Computed values

[RPBE at r2SCAN's lattice] HfO2 [Pca21], Si on Hf's site next to Ti on Hf's site, charge 0, C1 symmetry, local vibrational mode: the only one, mostly of atoms other than the defect's Si (remark: its lab check passed, but had no case like this; may lie within the host's longitudinal optical band): wave number within the harmonic approximation = 806 1/cm
[ωB97X-D3(BJ)] pre-reaction complex of the gas-phase ligand exchange WH₂Cl₃ + SiH₄ → WH₃Cl₂ + SiH₃Cl, 2S+1 = 2: r_W–Cl (bond cleaved in the reaction) = 2.30 Å, Mayer bond order of the W–Cl bond broken in the reaction = 1.03, r_Si–H (bond cleaved in the reaction) = 1.53 Å, Mayer bond order of the Si–H bond broken in the reaction = 0.63, W–H distance (bond formed in the reaction) = 1.92 Å, Mayer bond index of the W-H bond that the reaction creates = 0.29
[HISS] interstitial O in amorphous InGaZnO4, at a site where it rests at charge 0 as a peroxide ion, with O bonded to Ga at 1.86 Å, Ga at 2.25 Å, and O bonded to Zn at 1.92 Å, Fermi level at the conduction band minimum, against ½O2 (remark: a learned potential made the glass; not checked against measurements, and a related check on crystals missed; one site in one model): E_form, charge state -2 = -2.53 eV
[PBEsol ΔSCF on HSE06 geometries] HfO₂ film on the GaN(0001) substrate, O atom (bonded to 3 Hf at 2.05 to 2.14 Å; 3.0 Å from the defect's centre; 1.5 Å into the amorphous HfO2 from the interface at the N face (000-1) of GaN) at an N dangling bond (backed by three Ga) (charge -1; 1.1 Å into the GaN from the interface at the N face (000-1) of GaN) in a stack (remark: atoms' shifts narrowly missed their lab check; one small model of the interface): O 1s CLS vs. the same atom with the defect absent = -0.17 eV, O 1s chemical shift due to initial-state effects, relative to the same atom in the defect-free system = -0.16 eV, final-state contribution to the O 1s core-level shift relative to the same atom without the defect = -0.01 eV